Computed values

crystal  space group  case  method  remark  result
NaCl  No. 225  under [110] uniaxial tensile stress  DFT (r2SCAN)  past the first instability in r2SCAN  lowest vibrational frequency of a small supercell strained 22.5% in tension (rigid translations removed, imaginary shown as negative) -1.21 THz; lowest vibrational frequency of a small supercell strained 25% in tension (rigid translations removed, imaginary shown as negative) -2.00 THz
Mg on Ga's site with added H near the interface of Al2O3 on GaN(0001)  -  3.5 Å into the GaN from interface 1, the Ga face, (0001), of GaN against Al2O3  DFT (r2SCAN)  one site in one model; its depth differs with its charge; not checked against measurements  final-minus-initial energy of the passivation reaction, exchanging atoms with molecular H2, at EF = Ev + Eg/2 of GaN -0.35 eV
Si0.5Ge0.5(100) with Si–OH and Ge–H on every dimer, alternating between the two sides of the row  -  etch step (*Ge)2(*GeH)Si(OH) + HF(g) + HF(g) → (*Ge)(*GeH)SiF(OH) + *GeH + HF(g) (HF breaking the Si-Ge back bond, with a second HF as the proton's relay), reacting Si: initial d(Si-O) = 1.66 Å, d(Si-Ge) = 2.39, 2.39, 2.46 Å, 2.39 Å bond broken, 1.22 nm² supercell  r2SCAN+rVV10  one random arrangement of the alloy  outward surface dipole change per cell from before to after the step, with any gas-phase product removed -0.11 e Å
La-Mo co-doped m-HfO2 (P21/c), 12.5 cat% La and 6.25 cat% Mo  -  zero stress, one Hf26La4Mo2O64 special quasirandom structure (SQS)  DFT (r2SCAN)  the monoclinic phase is strongly distorted  mean strain-clamped static permittivity, electronic plus ionic 26.2; minimum principal value of the static relative permittivity tensor at fixed strain 18.4; intermediate principal low-frequency dielectric constant at constant strain, ionic plus electronic 28.6; highest principal component of the static clamped-strain permittivity 31.6
AlH(CH3)2F* → AlH(CH3)F* + CH3* on Al/Ru-terminated RuAl(110)  -  -  rev-vdW-DF2  this method puts whole depositions too far uphill  reaction energy E_rxn, non-interacting separate adsorbates -0.92 eV
amorphous In-Ga mixed oxide with a molar In-to-Ga ratio of 1:1  -  In atom (bonded to 6 O at 2.09 to 2.51 Å), quenched structure 8, no defects  HSE06 on r2SCAN geometries  such values missed their lab check, which had only other elements; a learned potential made the glass; the sign means little, as η is near 1  QCC C_Q for In-115 197 MHz
reaction Ru(acac)2(CO)2* → Ru(acac)2(CO)* + CO* on Ru(10-15) precovered with 1.2 acac per nm²  -  1.69 nm² cell, acac: acetylacetonate  rev-vdW-DF2  -  ruthenium-carbon distance in the activated complex (bond being broken) 2.38 Å; magnitude of the imaginary vibrational wavenumber at the saddle point, slab kept rigid 190 cm-1; transition-state net Bader charge of the adsorbate -1.40 e; ZPE(TS) − ZPE(reactant state) -0.02 eV
H-covered Ge(110) with one adatom bound to each topmost Ge  -  etch step (*Ge)(*GeH)2GeBr + HBr(g) → (*GeH)2GeBr2 + *GeH (HBr breaking the Ge-Ge back bond), A_cell = 1.36 nm²  transition-state theory on HSE06-D3(BJ)//r2SCAN+rVV10  r2SCAN+rVV10 missed its lab check on barriers  log₁₀ of the barrier-crossing rate (s⁻¹ per free site) from the gas phase at 25 °C and 1 Torr -25.7; log₁₀ of the barrier-crossing rate (s⁻¹ per free site) from the gas phase at 250 °C and 1 Torr -13.1; log₁₀ of the barrier-crossing rate (s⁻¹ per free site) from the gas phase at 600 °C and 1 Torr -6.3; log₁₀ of the surface reaction rate constant k (s⁻¹) from the adsorbed state at 25 °C -20.2; log₁₀ of the surface reaction rate constant k (s⁻¹) from the adsorbed state at 250 °C -6.0; log₁₀ of the surface reaction rate constant k (s⁻¹) from the adsorbed state at 600 °C 1.6
corundum (Al2O3)  -  defect pair of an Al vacancy and a C substitutional on Al (V_Al–C_Al), charge state +3, C3 symmetry  PBEsol at r2SCAN's lattice  the ground state's spin is unsure  mean C–O distance (defect C to 3 O neighbours) 1.293 Å
chlorine substituting for oxygen in amorphous gallium zinc oxide with Ga:Zn = 1:1  -  -  HISS  a learned potential made the glass; not checked against measurements  O vacancy filling energy standard deviation across sites (½Cl2 as the source, initial charge 0, final charge +1, Fermi energy at the CBM) 0.46 eV; O vacancy filling energy standard deviation across sites (½Cl2 as the source, initial charge +2, final charge +1, Fermi energy at the CBM) 0.64 eV
fluorinated hexagonal (wurtzite) ZnO(10-10) with a surface F density of 11.9 nm⁻²  -  C atom (in C2H6In; bonded to 3 H and In; C-In 2.13 Å) of reacted InMe3 (split into C2H6In (on F and O) and CH3 (on Zn)), θ = 0.75 nm⁻²  r2SCAN ΔSCF on r2SCAN+rVV10 geometries  not checked against measurements; the surface is metastable, as it has a lower form; other products may be lower  C 1s core-electron binding energy shift (ΔCEBE) from C attached to 3 H and one In in gaseous Me3In 0.56 eV; initial-state contribution to the C 1s core-level binding-energy shift relative to C bonded to 3 H and In in gaseous InMe3 1.61 eV; final-state (screening) part of the C 1s shift relative to C bonded to 3 H and In in gaseous InMe3 -1.05 eV
Mo(110)-(2×1) with 0.5 ML of O in threefold hollow sites  -  C atom (bonded to 3 H and N; one of 8 alike) of intact adsorbed Ti(NMe2)4, θ = 0.89 nm⁻²  PBEsol ΔSCF on r2SCAN+rVV10 geometries  its lab check passed, but had no case like this; at best metastable, as a reacted form is lower  C 1s core-level binding energy relative to EF (calibrated against one experimental peak) 285.03 eV
a single Si adatom on monolayer 1T-PtSe2  -  -  r2SCAN+rVV10  the adatom is metastable, as it's lower once it enters or rearranges the surface  minimum adatom–Pt distance in the ground-state adsorption geometry 2.34 Å; adsorption height at the most stable site, measured from the clean surface's topmost atom 0.94 Å; Bader charge at the preferred adsorption site 1.04 e; absolute value of the Hirshfeld-projected spin moment on the adatom, most stable site 0.00 Bohr magnetons
HfO2(001) (monoclinic, hydroxylated, bridging OH at 7.6 nm⁻²)  -  N atom (bonded to 2 C, and to Hf of the surface) of intact adsorbed pyridine, θ = 0.95 nm⁻²  HSE06 ΔSCF on r2SCAN+rVV10 geometries  not checked against measurements  ΔBE(N 1s) relative to N bonded to 2 C in gaseous pyridine 0.42 eV
low-cristobalite SiO2(101) carrying 4.9 NH2 per 100 Å²  -  reaction N-H* + MgCp2 → N-Mg(C5H5)* + CpH (first ligand exchange), A_cell = 1.63 nm²  HSE06-D3(BJ)//r2SCAN+rVV10  r2SCAN+rVV10 missed its lab check on barriers; the surface is metastable, as it has a lower form  ΔE‡ relative to the adsorbed reactants 0.94 eV; relative energy of the TS (separated reactants = 0) -0.19 eV; reverse barrier (from the adsorbed state) 0.45 eV; overall barrier height including desorption, max(Ej − Ei) over all states i and later states j 0.94 eV
ZnGaInO4  No. 10  defect pair of F at an interstitial site and a Li substitutional on Zn (F_i–Li_Zn), ordered cations, spin moment of 3 μB in the +1 charge state and 2 μB in the 0 charge state, with the 0 state in a metastable geometry  DD-r2SCAN  the same atoms are lower as another defect; such values missed their lab check  effective vibrational quantum ħΩ at charge +1 along the generalized coordinate Q between charge states +1 and 0 24 meV; relaxation energy in charge state 0, from the equilibrium geometry of charge state +1 1.49 eV; Huang–Rhys factor in charge state 0, starting from the geometry of charge state +1 44; effective vibrational quantum ħΩ at charge 0 along the generalized coordinate Q between charge states +1 and 0 31 meV; emission FWHM at 0 K for electron capture in charge state +1 0.53 eV